Simulation summary

Q: What does r2SCAN+rVV10 give for a (010)-oriented BaYCuTe3 surface (Cmcm)?
A: The surface energy σ is 0.61 J/m^2.

Task: estimate the r2SCAN meta-GGA result for a (112)-oriented D022 TiAl3 surface.
Answer: surface energy σ 1.62 J/m^2